Simulation summary

r²SCAN+rVV10 run on CsRb2Ge2I7 (C2/m) finished: calculated smallest direct gap including spin–orbit coupling (SOC) = 0.91 eV